Calculated properties

rev-vdW-DF2//r2SCAN+rVV10 predicts that the etch step (*Si)2SiCl2 + HCl(g) → (*Si)SiCl3 + *SiH (HCl breaking the Si-Si back bond; once the site has reacted with 1 HCl) on Si(111), with one H on each top Si atom (1.15 nm² cell) (remark: not checked against measurements) has an adsorption energy of the reactant in the initial state, negative when bound of -0.21 eV and a reaction energy referenced to the separated reactants of -0.38 eV.
HSE06-D3(BJ)//r2SCAN+rVV10 gives the reaction O-H* + SiH2(NHtBu)2 → O-SiH2(NHtBu)* + tBuNH2 (first ligand exchange) on hydroxylated (101) surface of α-cristobalite SiO$_{2}$, 4.9 OH nm⁻², all single silanols (surface cell area 1.63 nm²) (remark: not checked against measurements) a ΔE$_{ads}$ before reaction (negative if bound) of -1.20 eV, a ΔE$_{rxn}$ from the separated reactants to the separated products of -1.25 eV, a reaction energy excluding product desorption (separated reactants to adsorbed products) of -1.77 eV and a desorption energy E$_{des}$ (gaseous product) of 0.52 eV.